Relaxed structures from a DFT study of interstitial H at the Ga core of the perfect 60° dislocation in GaAs (F-43m)

They can include metastable forms and reference structures, such as a clean host or a free molecule. Learned potentials proposed many of the starting structures, and made any amorphous part.

The defect in the dipole's cell (As288Ga288H, charge -1), relaxed in r2SCAN:
577
Lattice="18.9511 -19.7375 -0.8986 22.6495 19.7375 0.508 0 0 16.0337" pbc="T T T"
As 24.746 -0.441 -0.223
As 23.003 -3.715 0.015
Ga 18.333 -2.88 0.001
Ga 25.306 -2.867 0.016
Ga 23.172 -6.174 0.143
As 16.097 -3.754 0.088
As 20.65 -16.855 0.208
Ga 23.028 -16.021 0.206
As 23.19 -13.554 0.237
As 25.606 -10.269 0.232
Ga 20.921 -9.454 0.223
As 20.866 -6.995 0.165
As 27.957 -6.909 0.208
Ga 16.264 -6.195 0.225
As 30.34 -3.408 0.174
Ga 16.122 -16.038 0.262
As 16.273 -13.584 0.325
Ga 25.554 -12.759 0.253
Ga 18.575 -12.742 0.265
As 18.618 -10.287 0.267
Ga 27.953 -9.426 0.272
Ga 30.298 -5.962 0.27
Ga 14.064 -9.482 0.387
As 14.009 -7.059 0.391
Ga 11.645 -3.019 0.417
As 11.139 -0.644 0.387
As 11.781 -10.288 0.513
Ga 32.899 -2.727 0.467
Ga 9.472 -6.368 0.623
As 33.59 -0.323 0.588
Ga 35.967 0.428 0.646
As 7.159 -7.045 0.73
As 9.471 -3.985 0.745
As 40.448 -0.436 0.656
As 36.467 2.86 0.826
Ga 5.172 -2.852 0.877
Ga 30.044 0.943 0.918
Ga 1.212 0.445 1.045
Ga 32.111 3.967 0.975
Ga 34.435 7.043 0.957
As 5.715 -0.436 1.073
Ga 8.139 0.333 1.068
As 8.824 2.747 1.139
As 32.124 6.361 1.06
Ga 29.809 10.284 1.173
As 29.831 3.296 1.286
Ga 11.357 3.455 1.268
As 11.314 6.007 1.253
Ga 13.65 6.929 1.331
Ga 27.541 7.107 1.285
As 13.655 9.451 1.276
As 27.509 9.523 1.284
Ga 16.002 10.273 1.349
As 16.064 12.76 1.347
Ga 25.329 13.596 1.346
Ga 25.449 3.735 1.422
As 18.403 6.152 1.416
As 25.305 6.187 1.374
Ga 20.711 6.981 1.415
As 20.668 9.444 1.382
Ga 22.973 10.281 1.361
As 23.027 12.739 1.382
Ga 18.425 13.557 1.393
As 18.628 16.02 1.448
As 25.505 16.047 1.42
As 14.444 -0.543 1.548
As 16.25 2.836 1.47
As 23.206 2.864 1.529
Ga 18.554 3.686 1.504
Ga 21.002 16.866 1.461
Ga 16.672 0.387 1.674
As 21.346 -0.44 1.766
As 28.202 -0.329 1.796
Ga 23.601 0.422 1.759
As 19.514 -3.718 2.028
Ga 21.789 -2.881 1.99
As 26.599 -3.644 2.063
Ga 14.931 -2.929 2.074
Ga 28.933 -2.709 2.088
Ga 19.537 -16.02 2.22
Ga 22.037 -12.731 2.241
As 22.09 -10.266 2.23
Ga 24.42 -9.447 2.226
As 17.415 -7.017 2.23
As 24.385 -6.973 2.162
Ga 19.693 -6.172 2.161
Ga 26.71 -6.12 2.186
As 17.202 -16.882 2.254
As 19.708 -13.562 2.262
Ga 15.169 -12.738 2.343
As 29.117 -10.311 2.295
Ga 17.476 -9.463 2.277
As 31.473 -6.877 2.303
As 15.192 -10.302 2.375
Ga 12.868 -6.266 2.414
Ga 33.852 -6.117 2.443
As 12.749 -3.853 2.401
H 31.066 0.574 2.358
Ga 10.634 -9.522 2.542
As 34.018 -3.635 2.485
As 10.611 -7.123 2.6
Ga 36.455 -2.861 2.556
Ga 32.7 0.737 2.598
As 36.992 -0.433 2.663
Ga 39.367 0.42 2.667
Ga 6.073 -6.204 2.759
Ga 8.463 -3.092 2.792
Ga 35.44 3.772 2.845
As 6.161 -3.773 2.856
As 35.527 6.199 2.938
As 2.283 -0.412 3.043
As 33.133 3.092 2.96
As 9.054 -0.725 3.094
Ga 4.658 0.44 3.076
As 5.208 2.868 3.107
Ga 7.655 3.625 3.138
Ga 30.981 7.112 3.095
As 7.76 6.117 3.163
Ga 10.139 6.898 3.236
As 30.961 9.517 3.153
As 12.667 2.708 3.312
Ga 28.714 3.968 3.298
As 28.685 6.368 3.289
Ga 12.485 10.33 3.258
Ga 26.385 10.323 3.303
As 26.421 12.756 3.338
Ga 13.147 0.236 3.43
Ga 14.987 3.638 3.43
As 14.877 6.125 3.359
As 21.878 6.161 3.429
Ga 17.206 6.966 3.405
Ga 24.158 7.005 3.381
As 17.179 9.444 3.363
As 24.109 9.457 3.36
Ga 19.509 10.263 3.385
As 19.573 12.728 3.395
Ga 21.902 13.564 3.396
Ga 24.437 16.894 3.44
As 19.762 2.858 3.536
As 26.57 2.935 3.464
Ga 22.038 3.704 3.515
As 22.103 16.023 3.455
As 17.89 -0.446 3.729
Ga 20.149 0.41 3.728
Ga 27.041 0.525 3.738
As 24.816 -0.414 3.804
As 23.014 -3.702 4.024
Ga 18.332 -2.88 4.011
Ga 25.319 -2.851 4.023
As 16.097 -3.756 4.097
As 20.648 -16.855 4.215
Ga 23.027 -16.021 4.214
As 23.189 -13.554 4.245
As 25.606 -10.269 4.24
Ga 20.923 -9.45 4.231
As 20.871 -6.99 4.173
As 27.955 -6.911 4.213
Ga 16.263 -6.197 4.234
Ga 23.178 -6.165 4.15
As 30.325 -3.418 4.175
Ga 16.111 -16.039 4.267
As 16.269 -13.584 4.333
Ga 25.553 -12.759 4.261
Ga 18.573 -12.741 4.273
As 18.619 -10.285 4.276
Ga 27.952 -9.429 4.279
Ga 30.296 -5.972 4.273
Ga 14.063 -9.485 4.395
As 14.008 -7.062 4.4
Ga 11.645 -3.019 4.426
As 11.141 -0.644 4.396
As 11.78 -10.294 4.521
Ga 32.864 -2.732 4.471
Ga 9.473 -6.369 4.633
As 7.161 -7.048 4.739
As 40.444 -0.437 4.659
As 33.474 -0.303 4.654
Ga 35.903 0.441 4.665
As 9.471 -3.986 4.755
As 36.446 2.866 4.834
Ga 5.174 -2.854 4.886
Ga 32.119 3.96 5.032
Ga 34.436 7.035 4.968
As 5.72 -0.438 5.079
Ga 8.142 0.333 5.076
Ga 1.21 0.446 5.05
As 8.825 2.747 5.148
As 32.123 6.352 5.072
As 29.879 3.14 5.237
Ga 29.811 10.28 5.183
Ga 11.357 3.455 5.277
As 11.314 6.007 5.261
Ga 13.65 6.929 5.338
Ga 27.543 7.112 5.306
As 13.655 9.45 5.283
As 27.51 9.525 5.3
As 18.403 6.151 5.425
As 25.304 6.196 5.391
Ga 20.71 6.981 5.427
As 20.668 9.442 5.392
Ga 16.001 10.274 5.356
Ga 22.973 10.28 5.372
As 23.028 12.737 5.391
As 16.064 12.761 5.352
Ga 18.425 13.557 5.4
Ga 25.33 13.594 5.36
As 25.507 16.045 5.429
As 16.25 2.836 5.48
As 23.199 2.864 5.543
Ga 18.554 3.685 5.514
Ga 25.433 3.749 5.462
As 18.627 16.02 5.452
Ga 21.001 16.865 5.467
As 14.443 -0.544 5.558
Ga 16.671 0.386 5.686
As 21.355 -0.439 5.774
As 28.261 -0.351 5.794
Ga 23.611 0.423 5.761
As 19.517 -3.716 6.037
Ga 21.793 -2.879 5.999
As 26.603 -3.647 6.072
Ga 14.93 -2.93 6.083
Ga 28.952 -2.759 6.123
Ga 30.25 0.912 6.077
Ga 19.532 -16.02 6.225
Ga 22.036 -12.73 6.249
As 22.09 -10.265 6.238
Ga 24.421 -9.447 6.234
As 17.417 -7.014 6.238
As 24.387 -6.971 6.171
Ga 19.695 -6.17 6.17
Ga 26.715 -6.126 6.194
As 17.195 -16.881 6.259
As 19.706 -13.561 6.269
As 29.117 -10.311 6.302
Ga 17.478 -9.461 6.286
As 31.473 -6.878 6.308
Ga 15.173 -12.733 6.354
As 15.194 -10.298 6.385
Ga 12.867 -6.269 6.422
Ga 33.853 -6.115 6.447
As 12.749 -3.855 6.409
As 34.015 -3.63 6.483
Ga 10.634 -9.526 6.551
As 10.611 -7.127 6.609
Ga 36.453 -2.861 6.558
As 36.976 -0.43 6.657
Ga 39.36 0.421 6.664
Ga 32.567 0.726 6.736
Ga 6.073 -6.207 6.769
Ga 8.461 -3.094 6.801
As 6.16 -3.775 6.865
Ga 35.454 3.784 6.867
As 2.291 -0.411 7.043
As 33.165 3.079 6.997
As 35.532 6.208 6.953
As 9.051 -0.727 7.103
Ga 4.663 0.441 7.08
As 5.21 2.87 7.113
Ga 7.656 3.626 7.146
Ga 30.991 7.106 7.111
As 7.76 6.118 7.171
Ga 10.139 6.897 7.244
As 30.961 9.511 7.163
As 12.665 2.707 7.32
Ga 28.762 3.914 7.271
As 28.707 6.323 7.28
Ga 12.486 10.329 7.265
Ga 26.388 10.315 7.321
Ga 13.143 0.235 7.438
Ga 14.985 3.638 7.439
As 14.875 6.125 7.367
As 21.878 6.16 7.441
Ga 17.204 6.965 7.412
Ga 24.158 7.008 7.398
As 17.178 9.441 7.368
As 24.108 9.459 7.373
Ga 19.507 10.262 7.393
As 19.573 12.726 7.4
As 26.422 12.751 7.351
Ga 21.902 13.563 7.402
Ga 24.438 16.896 7.445
As 19.762 2.858 7.547
As 26.595 2.918 7.469
Ga 22.038 3.703 7.532
As 22.105 16.021 7.459
As 17.895 -0.445 7.737
Ga 20.155 0.411 7.737
As 24.824 -0.428 7.807
Ga 27.05 0.501 7.759
As 23.016 -3.704 8.033
Ga 18.333 -2.88 8.019
Ga 25.325 -2.864 8.038
As 16.098 -3.755 8.105
As 20.65 -16.853 8.219
Ga 23.028 -16.02 8.22
As 25.606 -10.269 8.248
Ga 20.924 -9.45 8.24
As 20.872 -6.989 8.182
As 27.957 -6.912 8.223
Ga 16.263 -6.196 8.242
Ga 23.179 -6.166 8.16
As 30.34 -3.429 8.2
Ga 16.117 -16.037 8.281
As 16.271 -13.582 8.343
As 23.19 -13.553 8.252
Ga 25.554 -12.759 8.269
Ga 18.574 -12.74 8.282
As 18.62 -10.284 8.284
Ga 27.953 -9.43 8.288
Ga 30.302 -5.982 8.285
Ga 14.062 -9.485 8.405
As 14.008 -7.062 8.409
Ga 11.644 -3.022 8.434
As 11.138 -0.647 8.404
As 11.779 -10.295 8.532
Ga 32.888 -2.736 8.486
Ga 9.471 -6.373 8.641
As 40.461 -0.438 8.646
As 7.159 -7.054 8.748
As 33.525 -0.318 8.687
Ga 35.933 0.441 8.68
As 9.47 -3.989 8.763
Ga 5.173 -2.852 8.893
As 36.455 2.868 8.853
Ga 1.22 0.447 9.048
Ga 32.128 3.952 9.049
Ga 34.434 7.034 8.983
As 5.717 -0.436 9.088
Ga 8.14 0.333 9.085
As 32.124 6.346 9.092
As 8.824 2.747 9.156
Ga 29.81 10.274 9.192
As 29.892 3.11 9.26
Ga 11.356 3.455 9.285
As 11.313 6.006 9.269
Ga 13.649 6.928 9.347
Ga 27.566 7.061 9.313
As 13.654 9.449 9.291
As 27.519 9.488 9.304
As 18.4 6.152 9.433
As 25.312 6.183 9.397
Ga 20.707 6.982 9.435
As 20.665 9.444 9.4
Ga 16.002 10.269 9.361
Ga 22.969 10.282 9.381
As 23.026 12.74 9.4
As 16.066 12.754 9.352
Ga 18.426 13.554 9.404
Ga 25.326 13.602 9.364
As 25.504 16.052 9.436
As 16.247 2.836 9.487
Ga 18.551 3.686 9.523
Ga 25.459 3.736 9.479
As 18.632 16.017 9.451
Ga 21.006 16.864 9.47
As 14.44 -0.545 9.564
As 23.217 2.86 9.55
Ga 16.667 0.386 9.69
As 21.366 -0.437 9.779
As 28.285 -0.355 9.814
Ga 23.628 0.42 9.775
As 19.517 -3.715 10.044
Ga 21.794 -2.879 10.008
As 26.607 -3.65 10.086
Ga 14.929 -2.931 10.091
Ga 28.958 -2.763 10.14
Ga 30.298 0.878 10.116
Ga 19.541 -16.018 10.233
As 22.092 -10.264 10.246
Ga 24.422 -9.447 10.243
As 17.417 -7.014 10.246
As 24.388 -6.972 10.18
Ga 19.695 -6.17 10.178
Ga 26.716 -6.128 10.205
As 17.21 -16.879 10.267
As 19.71 -13.56 10.277
Ga 22.039 -12.729 10.257
As 29.116 -10.312 10.312
Ga 17.478 -9.461 10.294
As 31.475 -6.883 10.321
Ga 15.173 -12.734 10.364
As 15.194 -10.299 10.394
Ga 12.866 -6.269 10.431
As 12.747 -3.856 10.418
Ga 33.859 -6.133 10.45
As 34.037 -3.659 10.481
Ga 10.632 -9.528 10.561
As 10.609 -7.128 10.618
Ga 36.472 -2.867 10.563
As 37.05 -0.444 10.638
Ga 39.406 0.421 10.657
Ga 6.071 -6.205 10.774
Ga 8.461 -3.093 10.809
Ga 32.62 0.708 10.759
As 6.159 -3.773 10.872
Ga 35.448 3.781 10.884
As 33.16 3.075 11.024
As 35.532 6.205 10.966
As 9.051 -0.725 11.112
As 2.283 -0.408 11.053
Ga 4.658 0.441 11.089
As 5.207 2.869 11.121
Ga 30.986 7.101 11.127
Ga 7.654 3.625 11.154
As 7.759 6.117 11.179
As 30.959 9.507 11.173
As 12.665 2.708 11.329
As 28.718 6.277 11.3
Ga 10.138 6.897 11.252
Ga 12.486 10.326 11.275
Ga 26.385 10.32 11.308
As 26.42 12.754 11.349
Ga 13.144 0.236 11.447
Ga 14.985 3.639 11.447
Ga 28.802 3.851 11.35
As 14.875 6.126 11.376
As 21.877 6.159 11.444
Ga 17.204 6.967 11.422
Ga 24.159 7.002 11.402
As 17.177 9.444 11.378
As 24.108 9.455 11.376
Ga 19.506 10.264 11.402
As 19.571 12.729 11.41
Ga 21.899 13.567 11.411
As 26.608 2.901 11.488
Ga 22.041 3.702 11.534
As 22.102 16.025 11.468
Ga 24.435 16.899 11.455
As 19.763 2.859 11.55
As 17.889 -0.447 11.739
Ga 20.147 0.41 11.735
As 24.837 -0.428 11.819
Ga 27.078 0.482 11.795
As 23.014 -3.706 12.04
Ga 18.331 -2.881 12.026
Ga 25.321 -2.865 12.05
As 16.096 -3.756 12.113
As 20.651 -16.853 12.231
Ga 23.028 -16.02 12.23
Ga 20.924 -9.45 12.248
As 20.871 -6.99 12.19
As 27.958 -6.912 12.234
Ga 16.262 -6.198 12.25
Ga 23.177 -6.168 12.168
As 30.35 -3.425 12.21
Ga 16.125 -16.036 12.287
As 23.19 -13.554 12.261
Ga 25.554 -12.76 12.278
Ga 18.578 -12.74 12.29
As 18.621 -10.284 12.293
As 25.607 -10.269 12.257
Ga 27.953 -9.429 12.297
Ga 30.303 -5.975 12.294
As 16.276 -13.582 12.351
Ga 14.059 -9.488 12.413
As 14.007 -7.064 12.417
Ga 11.644 -3.019 12.442
As 11.139 -0.645 12.413
As 11.776 -10.3 12.541
Ga 32.917 -2.762 12.477
Ga 9.471 -6.369 12.648
As 33.682 -0.386 12.613
As 40.456 -0.435 12.668
Ga 36.028 0.428 12.653
As 7.158 -7.046 12.754
As 9.47 -3.986 12.771
Ga 5.171 -2.852 12.902
As 36.471 2.866 12.858
Ga 34.424 7.027 12.994
As 5.714 -0.436 13.097
Ga 8.138 0.333 13.093
Ga 1.217 0.447 13.064
Ga 32.086 3.931 13.072
As 32.115 6.331 13.105
As 8.823 2.747 13.165
Ga 29.807 10.282 13.196
Ga 11.356 3.455 13.294
As 11.313 6.007 13.278
Ga 27.546 7.099 13.287
As 13.654 9.45 13.302
As 27.51 9.516 13.293
As 29.889 3.019 13.362
As 18.402 6.153 13.441
As 25.309 6.179 13.399
Ga 13.649 6.929 13.356
Ga 20.71 6.981 13.442
As 20.667 9.444 13.407
Ga 16.001 10.272 13.373
Ga 22.971 10.282 13.385
As 23.025 12.741 13.407
As 16.064 12.757 13.369
Ga 18.424 13.555 13.416
Ga 25.328 13.597 13.371
As 25.503 16.049 13.444
As 16.25 2.837 13.495
Ga 18.553 3.686 13.528
Ga 25.461 3.726 13.489
As 18.633 16.018 13.467
Ga 21.006 16.867 13.482
As 14.443 -0.543 13.573
As 23.211 2.863 13.553
Ga 16.672 0.387 13.699
As 21.343 -0.442 13.775
As 28.293 -0.355 13.839
Ga 23.596 0.419 13.761
Ga 21.789 -2.882 14.014
As 19.513 -3.718 14.052
As 26.597 -3.66 14.094
Ga 14.931 -2.929 14.099
Ga 28.938 -2.745 14.131
Ga 19.54 -16.02 14.244
As 24.382 -6.979 14.188
Ga 19.693 -6.172 14.186
Ga 26.708 -6.131 14.214
As 17.208 -16.881 14.278
As 19.709 -13.562 14.287
Ga 22.038 -12.732 14.266
As 22.089 -10.268 14.255
As 29.117 -10.31 14.321
Ga 17.478 -9.461 14.302
Ga 24.419 -9.451 14.251
As 17.416 -7.015 14.254
As 31.474 -6.876 14.333
Ga 15.175 -12.734 14.369
As 15.195 -10.299 14.401
Ga 12.868 -6.266 14.439
As 12.749 -3.853 14.426
Ga 33.856 -6.123 14.469
As 34.03 -3.645 14.508
Ga 30.316 0.79 14.453
Ga 10.634 -9.52 14.567
As 10.612 -7.121 14.625
Ga 36.467 -2.865 14.577
Ga 32.673 0.635 14.566
As 37.034 -0.442 14.674
Ga 39.393 0.419 14.685
Ga 6.072 -6.204 14.783
Ga 8.461 -3.092 14.817
As 6.159 -3.772 14.881
Ga 35.444 3.778 14.885
As 33.175 3.025 15.001
As 35.537 6.203 14.969
As 9.051 -0.725 15.12
As 2.281 -0.409 15.067
Ga 4.657 0.441 15.1
As 5.208 2.869 15.131
Ga 30.974 7.122 15.122
Ga 7.654 3.625 15.164
As 7.76 6.118 15.188
As 30.96 9.524 15.178
As 12.666 2.708 15.337
Ga 28.757 3.987 15.281
As 28.678 6.38 15.288
Ga 10.138 6.898 15.261
Ga 12.485 10.331 15.285
Ga 26.387 10.316 15.319
As 14.876 6.125 15.385
Ga 17.205 6.967 15.43
Ga 24.161 7.006 15.403
As 17.178 9.444 15.388
As 24.109 9.457 15.383
Ga 19.508 10.264 15.41
As 19.571 12.73 15.42
As 26.421 12.751 15.359
Ga 21.9 13.567 15.42
Ga 13.146 0.237 15.455
As 26.617 2.892 15.485
Ga 14.987 3.639 15.455
Ga 22.038 3.701 15.539
As 21.88 6.159 15.452
As 22.101 16.025 15.48
Ga 24.435 16.896 15.464
As 19.762 2.858 15.559
Ga 20.154 0.41 15.747
As 17.894 -0.445 15.751
Ga 26.976 0.424 15.752
